Calculated properties

Calculations on a Li_Ga center in alpha-GaN (charge 0, spin 1, about Cs symmetry, nucleus: Ga with 4 N at 1.92 to 1.96 Å, 1.96 Å from the atom with the most spin, mean of 3 alike) with HSE06 (remark: the isotropic part lacks core polarization) yield a principal ⁶⁹Ga hyperfine value (smallest in size) of -45.8 MHz, a principal ⁶⁹Ga hyperfine value (middle in size) of -47.4 MHz and a principal ⁶⁹Ga hyperfine value (largest in size) of -47.9 MHz.

With HSE06, we obtain for an As_O center in β-Ga2O3 (C2/m, no. 12) (charge 0, spin 1/2, on the O site with 3 Ga at a mean 1.91 Å, about Cs symmetry, nucleus: Ga with 6 O at 1.94 to 2.09 Å, 4.46 Å from the atom with the most spin, mean of 2 alike) (remark: this charge is never the stable one; the isotropic part lacks core polarization) a principal ⁶⁹Ga hyperfine value (smallest in size) of 22.5 MHz, a principal ⁶⁹Ga hyperfine value (middle in size) of 22.7 MHz and a principal ⁶⁹Ga hyperfine value (largest in size) of 28.9 MHz.

With HSE06, we obtain for a vacancy of In in InGaZnO4 (P2/m) (Ga and Zn ordered in rows, charge 0, spin 1/2, on the In site with 6 O at a mean 2.19 Å, about C1 symmetry, nucleus: Ga with 4 O at 1.80 to 1.97 Å, 2.31 Å from the atom with the most spin) (remark: the state is in doubt; the isotropic part lacks core polarization) a principal ⁶⁹Ga hyperfine value (smallest in size) of -12.6 MHz, a principal ⁶⁹Ga hyperfine value (middle in size) of -14.6 MHz and a principal ⁶⁹Ga hyperfine value (largest in size) of -14.8 MHz.

With HSE06, we obtain for interstitial Ga in zinc-blende GaP (F-43m) (charge 0, spin 1/2, about Cs symmetry, nucleus: Ga with 3 P at 2.30 to 2.43 Å and 1 Ga at 2.67 Å, part of the defect and with the most spin) (remark: this charge is never the stable one; the state is in doubt; the isotropic part lacks core polarization) a principal ⁶⁹Ga hyperfine value (smallest in size) of 1678 MHz, a principal ⁶⁹Ga hyperfine value (middle in size) of 1681 MHz and a principal ⁶⁹Ga hyperfine value (largest in size) of 1920 MHz.

With HSE06, we obtain for a vacancy of As in zinc-blende GaAs (F-43m) (charge +2, spin 1/2, about C3v symmetry, nucleus: Ga with 4 As at 2.45 to 2.49 Å, 3.84 Å from the atom with the most spin, mean of 6 alike) (remark: this charge is never the stable one; the isotropic part lacks core polarization) a principal ⁶⁹Ga hyperfine value (smallest in size) of 30.1 MHz, a principal ⁶⁹Ga hyperfine value (middle in size) of 30.8 MHz and a principal ⁶⁹Ga hyperfine value (largest in size) of 35.0 MHz.

With HSE06, we obtain for a Ga_Hf center in ZrHfO4 (Pc, no. 7) (polar orthorhombic phase, Hf and Zr in alternate (001) planes, charge +1, spin 1, about C1 symmetry, nucleus: Ga with 5 O at 1.90 to 2.04 Å, part of the defect, 2.01 Å from the atom with the most spin) (remark: a lower, rearranged state exists; the isotropic part lacks core polarization) a principal ⁶⁹Ga hyperfine value (smallest in size) of -48.1 MHz, a principal ⁶⁹Ga hyperfine value (middle in size) of -49.2 MHz and a principal ⁶⁹Ga hyperfine value (largest in size) of -50.6 MHz.